Simulation summary

TlGaSeTe, 2D form by PBE (remark: doubtful) => work function Φ 4.82 eV
TiNiAl2 (space group I4/mmm), +3% [001] uniaxial strain by MEAM (force field) (remark: doubtful: it relaxed to a cell whose proportions differ from the given one's by over 8%; without LO-TO splitting) => highest Γ-point phonon frequency 389 cm-1